PBEsol predicts that orthorhombic In3GaP4 [Amm2] (+2.25% shear strain between [100] and [010]) has a mean distance to the nearest neighbour of 2.453 Å, a shortest distance from P to its first shell of neighbours of 2.389 Å and a longest distance from P to its first shell of neighbours of 2.563 Å.
PBEsol predicts that orthorhombic tridymite (SiO2) [C2221] (+1.5% biaxial strain in the (001) plane, other dimensions held) has a mean distance to the nearest neighbour of 1.615 Å, a shortest distance from Si to its first shell of neighbours of 1.610 Å and a longest distance from Si to its first shell of neighbours of 1.621 Å.
rev-vdW-DF2 gives hexagonal Nb2WMoS8 [P-6m2] (+1% uniaxial strain along [11-20], other dimensions held) a mean distance to the nearest neighbour of 2.443 Å, a shortest distance from Mo to its first shell of neighbours of 2.425 Å and a longest distance from Mo to its first shell of neighbours of 2.432 Å.
PBEsol gives trigonal Ca2AsCl [P3m1] (+3% biaxial strain in the (0001) plane, other dimensions held) a mean distance to the nearest neighbour of 2.852 Å, a shortest distance from As to its first shell of neighbours of 2.877 Å and a longest distance from As to its first shell of neighbours of 2.995 Å.
PBEsol predicts that Ga3ScO6 [Cm] (-3.6% biaxial strain in the (001) plane, other dimensions held) has a mean distance to the nearest neighbour of 1.850 Å, a shortest distance from Ga to its first shell of neighbours of 1.816 Å and a longest distance from Ga to its first shell of neighbours of 2.024 Å.
PBEsol predicts that tetragonal YAu2 [I4/mmm] (on the lattice of ScAu2) has a mean distance to the nearest neighbour of 2.869 Å and a mean distance from the Y site to its 10 nearest neighbours of 2.880 Å.
PBEsol predicts that orthorhombic AuCuSn2 [Imm2] (+2% biaxial strain in the (010) plane, other dimensions held) has a mean distance to the nearest neighbour of 2.668 Å, a shortest distance from Au to its first shell of neighbours of 2.627 Å and a longest distance from Au to its first shell of neighbours of 2.962 Å.
PBE predicts that hexagonal CaFCl [P63/mmc] (+2% biaxial strain in the (11-20) plane, other dimensions held) has a mean distance to the nearest neighbour of 2.562 Å, a shortest distance from Cl to its first shell of neighbours of 3.110 Å and a longest distance from Cl to its first shell of neighbours of 3.194 Å.
PBE predicts that triclinic Al7As3PSb3 [P1] (on the lattice of Ga7As3PSb3) has a mean distance to the nearest neighbour of 2.500 Å and a mean distance from the Al site to its 4 nearest neighbours of 2.562 Å.
LDA gives orthorhombic TiVSi4 [F222] (on the lattice of TiNbSi4) a mean distance to the nearest neighbour of 2.530 Å and a mean distance from the V site to its 10 nearest neighbours of 2.665 Å.
PBEsol gives wadsleyite (Mg2SiO4) [Imma] (+1% uniaxial strain along [001], other dimensions held) a mean distance to the nearest neighbour of 1.791 Å, a shortest distance from Mg to its first shell of neighbours of 2.022 Å and a longest distance from Mg to its first shell of neighbours of 2.146 Å.
PBE+D3(BJ) predicts that trigonal SnSSe [P-3m1] (on the lattice of ZrSSe) has a mean distance to the nearest neighbour of 2.635 Å and a mean distance from the Sn site to its 6 nearest neighbours of 2.635 Å.
PBEsol gives orthorhombic ZrNbMo2Si4 [Pmmm] (on the lattice of ZrNbTi2Si4) a mean distance to the nearest neighbour of 2.614 Å and a mean distance from the Mo site to its 12 nearest neighbours of 2.806 Å.
PBE+D3(BJ) predicts that InGa3Se2S2 [P3m1] (+3.6% biaxial strain in the (10-10) plane, other dimensions held) has a mean distance to the nearest neighbour of 2.463 Å, a shortest distance from S to its first shell of neighbours of 2.396 Å and a longest distance from S to its first shell of neighbours of 2.526 Å.
PBE gives monoclinic Sn5Ge3Si2 [Cm] (+1% biaxial strain in the (001) plane, other dimensions held) a mean distance to the nearest neighbour of 2.611 Å, a shortest distance from Sn to its first shell of neighbours of 2.646 Å and a longest distance from Sn to its first shell of neighbours of 2.877 Å.
PBEsol predicts that monoclinic HfSi3O8 [C2/m] (+1.5% shear strain between [010] and [100]) has a mean distance to the nearest neighbour of 1.807 Å, a shortest distance from O to its first shell of neighbours of 1.753 Å and a longest distance from O to its first shell of neighbours of 1.908 Å.
r2SCAN gives orthorhombic NiAg2 [Immm] (on the lattice of NiCu2) a mean distance to the nearest neighbour of 2.460 Å and a mean distance from the Ag site to its 12 nearest neighbours of 2.504 Å.
PBE gives tetragonal In2AlP2Sb [I-4m2] (on the lattice of In2AlAs2Sb) a mean distance to the nearest neighbour of 2.626 Å and a mean distance from the P site to its 4 nearest neighbours of 2.594 Å.
PBEsol gives tetragonal LaYSc2O6 [I-42m] (on the lattice of LaYAl2O6) a mean distance to the nearest neighbour of 1.990 Å and a mean distance from the Sc site to its 6 nearest neighbours of 1.932 Å.
LDA predicts that a sheet of Bi2Se3 has a mean distance to the nearest neighbour of 2.862 Å, a height between the outermost atoms of 6.943 Å, a lattice constant a of 4.070 Å and a mean distance from the Se site to its first shell of neighbours of 2.925 Å.
r2SCAN gives tetragonal LaRhGe3 [I4mm] (+2.4% biaxial strain in the (110) plane, other dimensions held) a mean distance to the nearest neighbour of 2.614 Å, a shortest distance from Ge to its first shell of neighbours of 2.447 Å and a longest distance from Ge to its first shell of neighbours of 2.803 Å.
PBEsol predicts that HfSnS4 [Cmmm] (+1.5% biaxial strain in the (001) plane, other dimensions held) has a mean distance to the nearest neighbour of 2.509 Å, a shortest distance from S to its first shell of neighbours of 2.498 Å and a longest distance from S to its first shell of neighbours of 2.691 Å.
PBEsol predicts that trigonal SnGe3C4 [P3m1] (on the lattice of SnSi3C4) has a mean distance to the nearest neighbour of 1.929 Å and a mean distance from the Ge site to its 4 nearest neighbours of 1.938 Å.
PBEsol gives cubic BaTiO3 [Pm-3m] (on the lattice of SrTiO3) a mean distance to the nearest neighbour of 2.105 Å and a mean distance from the Ba site to its 12 nearest neighbours of 2.749 Å.